Calculated properties

Within OFR2, SrMgNi2Si2 (space group #164) (remark: doubtful: it includes the strain energy of another functional's geometry) is found to have an energy of formation of -0.50 eV/atom.

Hf2Co6B (space group #225) was studied in MACE-MPA-0 (machine-learned potential), where its energy of formation equals -0.42 eV/atom.

Within PBEsol, TiSeS (space group #115) is found to have an energy of formation of -1.22 eV/atom.

Within r2SCAN+rVV10, Hf2VIn (space group P4/mmm) is found to have an energy of formation of -0.13 eV/atom.

In experiments on ZnSiO3 (phase not stated), the formation enthalpy is -294.6 kcal/mol (298 K). Within vdW-DF, ZnSiO3 (space group #63) is found to have an energy of formation of -2.17 eV/atom.

Within PET-OMat-S (machine-learned potential), NbIr2Co (space group #38) is found to have an energy of formation of -0.45 eV/atom.

ordered Mg0.25Cd0.25Hg0.5Se (space group #121) was studied in PBEsol, where its energy of formation equals -0.53 eV/atom.

Within AM05, Fe3Pt (space group #10) is found to have an energy of formation of -0.02 eV/atom.

Within PBEsol, Ba2BiAsO6 (space group #225) is found to have an energy of formation of -2.08 eV/atom.

CBr3F (space group #62) was studied in HSE06+D3(BJ) (remark: doubtful: it includes the strain energy of another functional's geometry), where its energy of formation equals -0.48 eV/atom.

Within HSE06, Ag3TlGa2Se6 (space group I-4) is found to have an energy of formation of -0.48 eV/atom.

Fe2InGa3Se8 (space group C2) (spins ferromagnetic) was studied in PBEsol, where its energy of formation equals -0.39 eV/atom.